DFT results

Tersoff (force field) gives 2H-Si0.5Ge0.5 (external pressure of 4 GPa) a cell volume per atom of 20.4 Å³/atom.

MVS gives RbCsO (F-43m) an E_onset (α = 10 μm⁻¹) of 3.017 eV, a R(589 nm) of 12.11 %, a real refractive index (589 nm) of 2.068, an extinction coefficient k at 589 nm of 0.000, a real refractive index (193 nm) of 1.707 and an extinction coefficient k at 193 nm of 0.692.